First-principles data

When Na3MnAs2 in Ibam is calculated with DFT (r2SCAN), the Mn atomic magnetic moment μ(Mn) is 3.85 Bohr magnetons and the As atomic magnetic moment μ(As) is -0.10 Bohr magnetons. When CdI2-type VI2 in P-3m1 is calculated with r2SCAN+U+rVV10, the I atomic magnetic moment μ(I) is 0.00 Bohr magnetons. We ran DFT (r2SCAN) on BaLaIrO6 in P312 and found that its Ir atomic magnetic moment μ(Ir) is 0.77 Bohr magnetons and its O atomic magnetic moment μ(O) is 0.12 Bohr magnetons. We ran DFT (r2SCAN) on tetragonal CoFe4 in I4/mmm and found that its Co atomic magnetic moment μ(Co) is 1.89 Bohr magnetons.